1. tetragonal Mg3BN3 (P4/mmm, #123), +1% uniaxial deformation along [001]: PET-OMAD-S (machine-learned potential) strain energy per atom 0.780 meV/atom, σ_uniaxial (tensile > 0) 2.382 GPa
2. spinel Mg2GeO4, -3% uniaxial deformation along [001]: BLYP strain energy per atom 5.935 meV/atom, σ_uniaxial (tensile > 0) -5.959 GPa
3. monoclinic ordered ZnS0.5Se0.25Te0.25 (Pm, #6), -1.6% uniaxial deformation along [100]: PBEsol strain energy per atom 1.929 meV/atom, σ_uniaxial (tensile > 0) -1.750 GPa
4. orthorhombic ordered Cd0.5Mg0.5S (Pmn21, #31), +1.2% uniaxial deformation along [001]: optB88-vdW strain energy per atom 0.255 meV/atom, σ_uniaxial (tensile > 0) 0.343 GPa
5. orthorhombic BaCaMgTe3 (Cmcm, #63), under biaxial strain of +3% in the (100) plane, other dimensions fixed: PBEsol strain energy per atom 9.616 meV/atom, avg. in-plane stress (+ = tension) 1.415 GPa
6. WO3 (P4/nmm), -3.6% biaxial strain in the (100) plane, other dimensions held: MS-PBEl strain energy per atom 46.16 meV/atom, avg. in-plane stress (+ = tension) -15.50 GPa
7. Rb2ZnGeSe4 (I-42m), -3% biaxial strain in the (100) plane, other dimensions held: r2SCAN strain energy per atom 12.32 meV/atom, avg. in-plane stress (+ = tension) -2.474 GPa
8. HfZrS4 (P2/m), -2.4% biaxial strain in the (001) plane: rev-vdW-DF2 strain energy per atom 8.107 meV/atom, avg. in-plane stress (+ = tension) -2.517 GPa